Computed values

| Crystal | Symmetry | System | Method | Result |
|---|---|---|---|---|
| PrEr₃S₆ | No. 11 | - | a photovoltaic cell's simulation (drift-diffusion, with HSE06's gap and AMSET on r2SCAN's bands) | monochromatic cell efficiency η at 450 nm 33.8 %; FF (laser, λ = 450 nm) 82 %; short-circuit current per unit incident power under 450 nm laser illumination 315 mA/W; PV cell open circuit voltage under laser light (λ = 450 nm) 1.30 V |
| FePd₆Au | No. 123 | (100) facet | r²SCAN | surface energy 1.69 J m⁻² |
| Cu₄MnSe₄ | No. 166 | - | r²SCAN | density 5.95 g/cm^3; ΔE vs. competing phases 78 meV/atom; crystal binding energy relative to isolated atoms 3.50 eV/atom; density of states at the Fermi energy 0.45 per eV per atom |
| Sr2Ta2O7 | P21/c | - | r²SCAN | density 7.02 g/cm^3; ΔE vs. competing phases -12 meV/atom; crystal binding energy relative to isolated atoms 6.91 eV/atom |
| LiIn₃As₂S₂ | No. 115 | - | r2SCAN+rVV10 | density 4.67 g/cm^3; ΔE vs. competing phases 24 meV/atom; crystal binding energy relative to isolated atoms 3.45 eV/atom |
| Co₂N | No. 58 | - | r²SCAN | max. atomic moment 1.10 Bohr magnetons; Js 0.00 T; absolute DOS spin polarization at EF 0.00 %; energy gain of the FM state over the most stable alternative spin configuration -28 meV per magnetic atom |
| Ag₂Zn(CO₃)₂ | No. 148 | - | HSE06 | theoretical minimum direct energy gap 3.58 eV |
| Cu₂Ga₂Se₃S | No. 5 | - | r²SCAN | volume per atom 21.0 Å^3/atom |
| Ir₂InB₂ | No. 139 | - | r²SCAN | density 13.71 g/cm^3; ΔE vs. competing phases 13 meV/atom; crystal binding energy relative to isolated atoms 6.04 eV/atom; density of states at the Fermi energy 0.34 per eV per atom |
| NaBiO₂ | No. 15 | - | HSE06 | theoretical minimum direct energy gap 1.97 eV |
| NdMgAsO | No. 129 | - | r2SCAN+rVV10 | bulk modulus K 74 GPa |
| NaSrPS₄ | No. 11 | - | r2SCAN+rVV10 | magnetization M 0.00 μB/atom |
| Mg₆TiO₈ | No. 225 | - | HSE06 | magnetization M 0.00 μB/atom |
| Ge₂TeSe | No. 166 | - | HSE06 | theoretical band gap 0.53 eV |
| Zr2CN | R-3m | - | r²SCAN | density 6.88 g/cm^3; ΔE vs. competing phases 8 meV/atom; crystal binding energy relative to isolated atoms 7.47 eV/atom; density of states at the Fermi energy 0.25 per eV per atom |
| Ag₂GaBSe₄ | No. 82 | - | an optimally tuned hybrid with spin-orbit coupling | theoretical band gap 2.18 eV |
| CaFe₂Si₄O₁₂ | No. 5 | - | r2SCAN+U | bulk modulus K 120 GPa |
| K₂GeTeO₆ | No. 74 | - | r²SCAN | ΔHf -1.56 eV/atom |
| Zr₂RuAl₃ | No. 194 | (112̄0) facet | r²SCAN | workfunction 4.03 eV |
| Sb₄Te₃Se₃ | No. 160 | - | r2SCAN+rVV10 | magnetization M 0.00 μB/atom |
| Ni₂GeP | No. 57 | (011) facet, NM calculation | r²SCAN | workfunction 4.97 eV |
| Ga2SnTe | I-42d | - | HSE06 | theoretical minimum direct energy gap 0.70 eV; theoretical Eg (with SOC) 0.50 eV |
| YTi2O5 | Pmn21 | gap: HSE06, wavelength: 589, thickness: 500 | r2SCAN+U with independent particles and HSE06's gap, at long wavelengths | long-wavelength refractive index (IPA) 2.12; static birefringence Δn (IPA) 0.101 |
| antifluorite Mg2Ge | Fm-3m | - | r²SCAN | reaction energy for release of solid Mg 0.53 eV per Mg atom; first-step mass loss due to Mg release 40.1 % |
| schafarzikite-type CoAs₂O₄ | - | - | r2SCAN+U | theoretical band gap 3.00 eV |
| LaPd₂Al₂ | No. 129 | (112) facet | r²SCAN | workfunction 3.66 eV |
| Ta₃Mo₂Os | No. 65 | - | r²SCAN | rigidity modulus 124 GPa; tensile modulus 321 GPa |
| Hf5Ga3 | I4/mcm | - | PBEsol | magnetization M 0.00 μB/atom |
| Cu₂Al₂Se₃S | No. 5 | - | HSE06 | theoretical band gap 2.47 eV |
| CuCd₂InS₄ | No. 121 | - | r²SCAN | magnetization M 0.00 μB/atom |
| Ba₂Ca₂As₂O | No. 139 | - | AFQMC on cohesion (against r2SCAN) | AFQMC correction to the cohesive energy -0.18 eV/atom |
| brownmillerite Sr₂In₂O₅ | - | - | r²SCAN | ΔHf -2.36 eV/atom |